Simulation summary

- layered perovskite Sr$_2$MoO$_4$ (space group I4/mmm): PBEsol volume 14 Å³/atom
- Al$_2$B$_2$Sb$_3$P (space group P-6m2): LDA volume 20 Å³/atom
- BaPdO2 (space group P4/mmm): MACE-MPA-0 (machine-learned potential) volume 17 Å³/atom
- ZrCl$_4$ (space group P2/c), +0.75% [010]/[001] shear strain: LDA mean electron mass 2.15 m_e
- AgCuAl2 (space group P2/m), -2.4% biaxial strain in the (001) plane: EAM (force field) (remark: doubtful: it relaxed to a cell whose proportions differ from the given one's by over 8%) lowest optical phonon at the zone centre (negative if imaginary) 83.18 cm⁻¹
- SnSSe, sheet: LDA (remark: doubtful) electron affinity 5.7 eV
- Pd2Si (space group Fm-3m), +0.5% biaxial strain in the (001) plane: BLYP lowest optical phonon at the zone centre (negative if imaginary) 153.5 cm⁻¹
- Li$_2$MnO$_2$ (space group P-3m1), uniaxially strained by +1% along [0001]: PBE+U net moment 1.0 μB/atom